Simulation summary

trigonal MgZn₃O₄ (space group P3m1, no. 156), (0001) in-plane biaxial strain of -1.2% / PBEsol / electron band mass 0.20 m₀
SnSi7 (space group P3m1), +2% biaxial strain in the (0001) plane, other dimensions held / rev-vdW-DF2 / D(E) averaged from about 0.2 eV below to about 0.2 eV above EF 0.069 states/eV per atom
hexagonal WMoO₄ (space group P-6m2, no. 187) / PBE / electron band mass 0.63 m₀
cubic Zn₆MnO₈ (space group Fm-3m, no. 225) / PBE / magnetic moment 0.20 μB/atom
orthorhombic GeSc₂SeTe₃ (space group Imm2, no. 44) / PBEsol / mean atomic volume 26.7 Å^3/atom
monoclinic CdHgZn₂S₄ (space group Cm, no. 8), (010) in-plane biaxial strain of -3.6% / r2SCAN / longest Hg–neighbour distance in the first coordination sphere 2.525 Å / strain along the (010) plane normal 4.320 %
tetragonal NaNiCrF₆ (space group P4₂nm, no. 102) / PBE+U / highest spin moment of any atom 2.940 μ_B
monoclinic CoPd₂Au₂Cu (space group Pm, no. 6), (001) in-plane biaxial strain of -1% / PBEsol / D(E) averaged from about 0.2 eV below to about 0.2 eV above EF 0.976 states/eV per atom / spin polarisation near the Fermi level -63.07 % / highest spin moment of any atom 1.979 μ_B
tetragonal WSi2 (space group I4/mmm), -3.6% biaxial strain in the (001) plane, other dimensions held / WC (remark: doubtful: differences from other cells or methods may come from unequal k-meshes, smearings or other settings) / min. optical phonon freq. at Γ (imag. as negative) 304.1 1/cm
GeSi2O6 (space group C222), +3% uniaxial strain along [001], other dimensions held / rigid-ion Morse (force field) / total energy per atom referenced to zero strain 7.395 meV atom⁻¹ / uniaxial stress (tension positive) 5.277 GPa
rhombohedral LiMn₅O₇F (space group R3m, no. 160) / PBE+U / magnetic moment 1.50 μB/atom
monoclinic Pd₃AgCu₂Sn₂ (space group Pm, no. 6), (001) in-plane biaxial strain of -0.8% / PBE / longest Cu–neighbour distance in the first coordination sphere 3.165 Å / strain along the (001) plane normal 1.013 %
ZrPtSe₄, sheet / HSEsol / theoretical smallest direct gap 1.556 eV
VTaSe4 (space group P-6m2), +1.6% biaxial strain in the (0001) plane / PBE+D3(BJ) / mean atomic volume 20.3 Å^3/atom
hexagonal Y₂InGaO₆ (space group P-6m2, no. 187), (10-10) in-plane biaxial strain of +0.5% / SevenNet-0 (machine-learned potential) / total energy per atom referenced to zero strain 0.420 meV atom⁻¹ / direction-averaged in-plane stress σip (positive for tension) 0.978 GPa
orthorhombic Ge₃Si₅ (space group Amm2, no. 38) / Tersoff (force field) / mean atomic volume 21.0 Å^3/atom